Task: estimate the r2SCAN result for Pt₁₂Cr₃V (P4/mmm, tetragonal).
Answer: main component V_zz of the EFG tensor at V -1.48 ×10²¹ V/m², V quadrupolar asymmetry parameter η_Q 0.00, magnitude of C_Q(V) 1.86 MHz and highest V NQR frequency 0.398 MHz